Calculated properties

At the r²SCAN level, NbGa(001) [#141] (film thickness 14.8 Å) shows a mean nearest-neighbour distance of 2.598 Å, a z_max − z_min of the slab's atomic positions of 12.31 Å and a minimum interatomic distance of 2.481 Å.
According to mBEEF, CdZn2STe2(11-20) [#156] (film thickness 6.4 Å) (remark: doubtful: it includes the strain energy of another functional's geometry) has a surface energy γ of 0.3 J/m2.
At the SevenNet-l3i5 (machine-learned potential) level, NiSn2 [Fm-3m] shows a VRH shear modulus G of 17.93 GPa, a VRH Young's modulus of 49.87 GPa, an elastic tensor component C11 of 117.4 GPa, an elastic tensor component C12 of 55.64 GPa, an elastic tensor component C44 of 12.26 GPa and a ν (Hill average) of 0.391.
According to r²SCAN, a neutral gallium-site vacancy (V_Ga) in Mg2InGa [#123] (32 atoms per supercell, pure elements as reference) has an E_f of 0.7 eV.
At the HSE06 level, NaSnF2Br(010) [#11] (film thickness 4.0 Å) shows an electron affinity (EA) of 1.6 eV.
According to HSE06, Pb substituting for Ge in Ag2CdGeS4 [Pna21] (1 in 4) has a cell length a of 13.99 Å, a cell parameter along the b axis of 8.176 Å, a cell length c of 6.684 Å, an average of the 4 shortest interatomic distances from the doping site of 2.492 Å and a ΔV/V (per-atom volumes) of 2.348 %.
According to PBEsol, YAlO2S [#99] has a heat of formation of -2.9 eV/atom.
At the HSE06 level, CaPtCuGa2(100) [#129] (film thickness 4.3 Å) (remark: doubtful: it includes the strain energy of another functional's geometry) shows a surface energy γ of 1.1 J/m2.
According to HSE06, a neutral gallium-on-zinc antisite (Ga_Zn) (4-fold site) in Sr2Pt4Zn3Ga [#115] (30 atoms per supercell, pure elements as reference) (remark: doubtful: it includes the strain energy of another functional's geometry) has an E_f of -0.4 eV.
At the r²SCAN level, a lead-on-indium substitution (Pb_In) (site 1 of 2) in In4Al3N7 [#119] (25% Pb-doped) shows a cell length a of 3.358 Å, a cell length c of 33.82 Å, an average of the 4 shortest interatomic distances from the doping site of 2.280 Å and a ΔV/V (per-atom volumes) of 3.503 %.
At the HSE06 level, a magnesium-on-zinc substitution (Mg_Zn) in Sr2ZnIn2 [#12] (site fraction 1/6) shows a mean density of states in a window of roughly ±0.4 eV centred on E_F of 0.566 states/eV per atom.
According to AM05, a zinc-on-gold substitution (Zn_Au) (6-fold site) in LaAu5 [#191] (10% Zn-doped) has a mean density of states in a window of roughly ±0.4 eV centred on E_F of 0.589 states/eV per atom.
According to PBEsol, Ca2Ga3Al [#8] has an incompressibility of 55 GPa.
At the r²SCAN+rVV10 level, a neutral phosphorus-on-bromine antisite (P_Br) in Zn2PBr [#122] (32 atoms per supercell, pure elements as reference) shows an E_f of 3.2 eV.
At the HISS level, TaNb5W2(100) [#139] (film thickness 11.4 Å) shows a calculated E_gap of 0.0 eV.
At the PBEsol level, CaPb2Te3 [#71] shows a S-wave velocity of the polycrystalline material of 1.860 km/s and a Debye temperature from elastic constants of 192.2 K.
At the r²SCAN+rVV10 level, a cobalt-on-nickel substitution (Co_Ni) in MnNiZn6 [#123] (site fraction 1/4) (remark: doubtful: it includes the strain energy of another functional's geometry) shows a substitutional energy of 0.5 eV.
At the r²SCAN-L level, Ni6TiSi2Ge2 [#38] (remark: doubtful: it includes the strain energy of another functional's geometry) shows a Ni6TiGe4–Ni6TiSi4 mixing energy (P-6m2 endmembers as reference) of -11.71 meV per atom.
At the LDA level, a neutral F interstitial in KAgRuF6 [P312] (27-atom cell) shows a total spin magnetic moment of the cell of 7 Bohr magnetons and a largest atomic spin magnetic moment of 1.563 Bohr magnetons.
At the r²SCAN level, YbMn2Ge2(100) [#139] (film thickness 3.9 Å) shows an electron work function of 4.2 eV.
According to HSE06, MoRuNi(010) [#11] (film thickness 4.2 Å) has an electron work function of 4.7 eV.
At the r²SCAN level, HfRhCuZn(110) [#216] (film thickness 4.4 Å) shows a surface energy γ of 1.7 J/m2.
According to PET-OMat-S+D3(BJ) (machine-learned potential), P substituting for In in InNbO4 [P2/c] (1 in 4) has a substitutional energy of 1.6 eV.
At the HSE06 level, Ba2Mg2ScBi4(001) [#12] (film thickness 14.4 Å) shows an electron work function of 2.4 eV.
At the SevenNet-0 (machine-learned potential) level, the (110) surface of MgYAuCu [F-43m] (4.7 Å film) shows a surface energy γ of 0.8 J/m2.
According to rVV10, CoCuCrS4 [#16] has a mean density of states in a window of roughly ±0.4 eV centred on E_F of 0.488 states/eV per atom, a spin polarization around the Fermi energy of -56.08 %, a VRH shear modulus G of 14.62 GPa, a VRH Young's modulus of 37.99 GPa, a maximum zone-centre phonon frequency ω_max of the modelled cell of 455.5 1/cm and a largest atomic spin magnetic moment of 1.468 Bohr magnetons.
At the rVV10 level, NbS2F2 [P-1] (remark: doubtful) shows a reciprocal of the direction-averaged inverse hole effective mass of 3.856 mₑ.
According to HISS, LaY4Au5 [#123] has a calculated E_gap of 0.0 eV.
At the HSE06 level, TiNbCAs [#164] shows a mean density of states in a window of roughly ±0.2 eV centred on E_F of 0.204 states/eV per atom.
At the r²SCAN+SOC level, Zr3Sn(111) [#221] (film thickness 10.2 Å) shows a mean density of states in a window of roughly ±0.2 eV centred on E_F of 1.087 states/eV per atom.
At the r²SCAN level, La2O3(0001) [#167] (film thickness 10.3 Å) shows an ionization energy of 2.9 eV.
At the r²SCAN+rVV10 level, NiV2F12 [#2] shows a largest atomic spin magnetic moment of 1.754 Bohr magnetons.